Ge1 Ni1 Pt1 Si1 in No. 6 was studied in r2SCAN (remark: doubtful: it includes the strain energy of another functional's geometry), where its formation energy per atom equals -0.47 eV/atom.
Mg1 O3 Ti1 in No. 221 was studied in SCAN, where its formation energy per atom equals -2.82 eV/atom. In the lab, Mg1 O3 Ti1 (geikielite, rhombohedral, R-3) shows a formation enthalpy of -3.2601 eV/atom (298 K).